Computed values

At the r2SCAN meta-GGA level, HfO₂:Sr (Pca2₁, 3.12% cation-site substitution, 1.56% of O sites vacant for charge balance) ((111) film, εxx = εyy = -2%, single SQS cell (Hf₃₁SrO₆₃), lowest unconstrained switching pathway found, 32 f.u. switched) (remark: not checked against measurements) shows a barrier height for polarization switching of 28.6 meV per formula unit.